| crystal | symmetry | case | method | theoretical band gap [eV] |
|---|---|---|---|---|
| tetragonal WPd₅Cu₄(110) slab | P4/mmm | t_film = 3.9 Å | DFT-HSE06 | 0.0 |